Q: What does DFT-r2SCAN give for a near-interface interstitial H atom in the Al₂O₃-on-GaN(0001) stack (5.1 Å into the amorphous Al2O3 from interface 1, the Ga face, (0001), of GaN against Al2O3, bonded to 1 O at charge +1, bonded to 1 Al at charge -1) (remark: one site in one model; one charge is only metastable; includes a wider rearrangement of the stack; the same calculation in HSE06 missed its lab check)?
A: The thermodynamic charge transition level ε(+1/-1) referenced to the GaN valence band maximum is 2.50 eV.

Q: What does HISS give for a near-interface H_i at the GaN(0001)/pseudomorphic Al₀.₂₅Ga₀.₇₅N interface (5.2 Å into the Al0.25Ga0.75N from interface 2, the N face, (000-1), of GaN against Al0.25Ga0.75N, bonded to 1 Ga + 1 N at charge +1, bonded to 3 Ga at charge -1) (remark: one site in one model; one charge is only metastable; the same calculation in HSE06 missed its lab check)?
A: The thermodynamic charge transition level ε(+1/0) referenced to the GaN valence band maximum is 4.18 eV.

Q: What does TASK give for an N vacancy near the interface of a Si₃N₄ layer on the polar faces of GaN (1.5 Å into the amorphous Si3N4 from interface 1, the Ga face, (0001), of GaN against Si3N4, at a site bonded to 1 Ga + 2 Si) (remark: one site in one model; the defect moves or rebonds away from this site; the same calculation in HSE06 missed its lab check)?
A: The thermodynamic charge transition level ε(+1/-1) referenced to the GaN valence band maximum is 1.70 eV.

Task: estimate the HISS result for a Ga dangling bond (backed by three N) with added H near the interface of SiO2 on the polar faces of GaN (0.7 Å into the GaN from interface 1, the Ga face, (0001), of GaN against SiO2) (remark: one site in one model; a metastable level in HSE06; a lower structure may be missing; the passivant doesn't stay bonded at the defect; the defect moves or rebonds away from this site; the same calculation in HSE06 missed its lab check).
Answer: thermodynamic charge transition level ε(+1/0) referenced to the GaN valence band maximum 1.08 eV

Q: What does DFT-HSE06 give for interstitial H near the interface of pseudomorphic Al0.5Ga0.5N on GaN(0001) (2.4 Å into the Al0.5Ga0.5N from interface 1, the Ga face, (0001), of GaN against Al0.5Ga0.5N, bonded to 1 N at charge +1, bonded to 2 Al + 1 Ga at charge -1) (remark: one site in one model; one charge is only metastable; its depth differs with its charge; this method missed its lab check)?
A: The thermodynamic charge transition level ε(+1/0) referenced to the GaN valence band maximum is 3.66 eV, the CTL (+1/0) depth below the GaN CBM is -0.45 eV, the thermodynamic charge transition level ε(+1/0) referenced to the Al₀.₅Ga₀.₅N valence band maximum is 3.96 eV and the CTL (+1/0) depth below the Al₀.₅Ga₀.₅N CBM is 0.18 eV.

Q: What does HISS give for a gallium dangling bond back-bonded to three nitrogen atoms near the interface of Al₂SiO₅ with the (0001) surface of GaN (0.8 Å into the GaN from interface 1, the Ga face, (0001), of GaN against Al2SiO5) (remark: one site in one model; one charge is only metastable; the same calculation in HSE06 failed its lab check on Si and SiC)?
A: The thermodynamic charge transition level ε(0/-1) referenced to the GaN valence band maximum is 4.13 eV.